DFT results

PBE+D3(BJ) run on MoWO4 (P-6m2, no. 187), biaxially strained by -1% in the (0001) plane finished: lattice strain perpendicular to the (0001) planes = 0.338 %
DFT-LDA run on GeMo2SnTe6 (R3, no. 146) finished: calculated band gap = 0.00 eV